DFT results

harmonic transition-state theory on r²SCAN+rVV10//rev-vdW-DF2 predicts that the reaction CH3CH(CH3)CH2C(CH3)CH3* → CH3CH(CH3)CHC(CH3)CH3* + H* on Ru(10-11) (remark: the same calculation in rev-vdW-DF2 missed its lab check on barriers) has a log₁₀ of the forward rate constant k_f (s⁻¹) at 200 °C of 13.0, a log₁₀ of the forward rate constant k_f (s⁻¹) at 300 °C of 13.1, a log₁₀ of the forward rate constant k_f (s⁻¹) at 400 °C of 13.1 and a log10 of the reverse rate constant in s⁻¹ at 300 °C, per site at unit coverages of 5.4.